DFT results

[r2SCAN+rVV10] hexagonal ZrO (P-62m, #189), Li_{Zr} defect (3-fold site), 1 in 18: substitution energy E_sub = 2.74 eV
[HSE06] Ba2ThAg2Se5 (C2/m), Rb substituting for Ba, 1 in 6 (remark: doubtful: it includes the strain energy of another functional's geometry): substitution energy E_sub = 3.37 eV